First-principles data

Crystal & Space group & System & Method & Remark & Result \\
\hline
YZrTiNi9 & R3m & - & LDA & - & calculated band gap 0.00 eV \\
MoCu2Se4 & #121 & +1.2% shear strain between [100] and [001] & r²SCAN+rVV10 & - & mean distance to the nearest neighbour 2.375 Å; shortest distance from Mo to its first shell of neighbours 2.364 Å; longest distance from Mo to its first shell of neighbours 2.365 Å \\
Ga4Ca3Si2 & #12 & - & r²SCAN & - & shortest distance from Ga to its first shell of neighbours 2.393 Å; longest distance from Ga to its first shell of neighbours 2.414 Å \\
InLi2Ce & #123 & - & r²SCAN & doubtful & density of states within about 0.2 eV of the Fermi level 1.147 states/eV per atom \\
AlBiS & C2/m & - & rev-vdW-DF2 & - & formation energy -0.60 eV/atom \\
RhCaN & #131 & - & SevenNet-l3i5 (machine-learned potential) & - & volume 16.1 Å³/atom \\
A15 GaV3 & - & no spin & PBEsol & - & volume 13.2 Å³/atom \\
Al4AgCoRu3 & #42 & +3.6% biaxial strain in the (001) plane, other dimensions held & PBEsol & doubtful: the average over energy may be far from the value at the Fermi level itself, and can even change the other way & density of states within about 0.2 eV of the Fermi level 0.770 states/eV per atom \\
SnZnCdO4 & #51 & - & PBEsol & doubtful & static dielectric constant 14.3 \\
Al3W2C5 & #166 & - & r²SCAN & - & density of states within about 0.2 eV of the Fermi level 0.316 states/eV per atom \\
Cu3CoMg2O6 & #6 & spins up-up-down & LDA & - & density of states within about 0.4 eV of the Fermi level 0.505 states/eV per atom; spin polarisation near the Fermi level -1.38 %; largest spin moment on one atom 0.173 μB \\
layered CrLiO2 & #166 & no spin & PBEsol & - & energy relative to the ferromagnetic start 572.5 meV per Cr atom \\
AlNaMg2Te4 & #121 & - & MACE-MPA-0 (machine-learned potential) & - & elastic constant C44 14.84 GPa; Poisson's ratio (Hill average) 0.342; longitudinal speed of sound in a polycrystal 3.343 km/s; transverse speed of sound in a polycrystal 1.637 km/s; elastic Debye temperature 167.6 K \\
SnErO & #129 & - & r²SCAN & - & magnetic moment 0.99 μB/atom \\
Co2Zr8N & #12 & -2.4% uniaxial strain along [010] & r²SCAN & doubtful: the average over energy may be far from the value at the Fermi level itself, and can even change the other way & density of states within about 0.4 eV of the Fermi level 0.886 states/eV per atom \\
Ca3Ag3As2Sb & P-62m & - & PBEsol & - & elastic constant C44 43.23 GPa; Poisson's ratio (Hill average) 0.255; longitudinal speed of sound in a polycrystal 4.432 km/s; transverse speed of sound in a polycrystal 2.543 km/s; elastic Debye temperature 301.8 K \\